Calculated properties

At the RPBE ΔSCF on r²SCAN+rVV10 geometries level, a Mo atom (bonded to 6 F) of intact adsorbed MoF6 on clean Mo(110) (adsorption density 0.89 nm⁻²) (remark: its lab check passed, but had no case like this; at best metastable, as a reacted form is lower; about the mean of a spin-split line; less sure for a transition metal in a compound) shows a BE(Mo 3d5/2) relative to the Fermi edge with single-line experimental calibration of 229.91 eV and a molybdenum 3d5/2 core-electron binding energy shift (ΔCEBE) from the same level in the substrate of 2.01 eV.